DFT results

[rev-vdW-DF2] reaction Rh(EtCp)(chd)* → Rh(EtCp)* + chd* on Rh(211), chd: 1,3-cyclohexadiene (remark: this method puts whole depositions too far uphill): reaction energy with each species adsorbed separately = -1.78 eV
[r²SCAN] amorphous InGaZnO_x (In/Ga/Zn molar ratio 5/1/6), O atom (bonded to 2 In and 1 Ga; 3.86 Å from the defect) at an O vacancy holding one H (charge -1; as H on metal; the missing O was bonded to 1 In, 1 Ga and 1 Zn; nearest metals Ga at 1.8 Å, Zn at 2.1 Å, In at 2.7 Å, In at 3.0 Å and Zn at 3.0 Å) (remark: such values missed their lab check; a learned potential made the glass; it may ionize in a larger cell; metals trap two of the electrons, and in HSE06 such forms are almost never as stable as charge +1; includes a lasting rearrangement of the glass): nuclear quadrupole coupling constant C_Q of ¹⁷O = 4.73 MHz, η (EFG) = 0.64
[LAK on r2SCAN geometries] amorphous In-Ga oxide (In:Ga = 1:1), H atom (of a hydroxyl; nearest O at 0.987 and 1.76 Å; its O has Ga at 1.87 Å (which has 4 O), Ga at 2.22 Å (4 O), In at 2.36 Å (6 O)) at interstitial H (charge -1; as a hydroxyl; nearest metals Ga at 2.4 Å, Ga at 2.5 Å, In at 2.7 Å, In at 2.7 Å and Ga at 2.7 Å) (remark: such values missed their lab check, which had only other elements; a learned potential made the glass; metals trap two of the electrons, and in HSE06 such forms are almost never as stable as charge +1; includes a lasting rearrangement of the glass): quadrupolar coupling C_Q(²H) = 0.227 MHz, η (EFG) = 0.02
[transition-state theory on r2SCAN+rVV10] Pt (111), bare, MoO2Cl2 adsorbed on a full inhibitor layer of trimethoxy(propyl)silane (bound by Si(nPr)(OMe)3 → SiC6H15O3* + ½ H2; 1.8 per nm²), supercell area of 1.67 nm² (remark: not checked against measurements; with estimated vibrations): activation energy for molecular desorption from the Arrhenius equation at 400 °C = 0.44 eV, lg(A/s⁻¹) for desorption of the undissociated molecule, T = 400 °C = 16.4, decadic logarithm of the molecular desorption rate constant in s⁻¹ at 250 °C = 12.1, decadic logarithm of the molecular desorption rate constant in s⁻¹ at 400 °C = 13.1